Crystal & Space group & Case & Method & Density of electronic states g(E) within roughly 0.4 eV on either side of the Fermi level [states/eV per atom] \\
\hline
Al3In & R-3m & Pb atom occupying an In lattice site, doped at 1 in 9, biaxially strained by -1.5% in the (111) plane & AM05 & 0.438 \\
Pd5CdAs & P4/mmm & Zn substituting for Pd (12-fold site), 10% Zn & r2SCAN & 0.256 \\
NbMoSe4 & P-6m2 & neutral Se vacancy (next to 3 Nb), 24-atom supercell & GFN1-xTB (tight binding) & 0.501 \\
Li2CdSiGe2 & R3m & neutral Ge-on-Si antisite defect, 24-atom supercell & LDA & 0.220 \\